{"formula": "bare TiN(100)", "case": "reaction OctSH → C8H17S* + H* (by S-H scission, with the H going to the surface's N; OctSH = 1-octanethiol), 1.78 nm² cell", "xc": "r2SCAN+rVV10", "r(H–N) for the bond formed, product structure [Å]": 1.05}
{"formula": "a-Si3N4 (F: 4.3 nm⁻², NH: 4.3 nm⁻²)", "case": "reaction BuSH → SBu* + H* (by S-H scission, opening one of the surface's Si-N bonds; BuSH = butanethiol), 1.16 nm² surface unit cell", "xc": "r2SCAN+rVV10", "remark": "its edge-sharing tetrahedra may be unusually reactive; one patch of a glass that a learned potential made; the slab has a lower form", "r(H–N) for the bond formed, product structure [Å]": 1.01, "r(S–Si) for the bond formed, product structure [Å]": 2.13}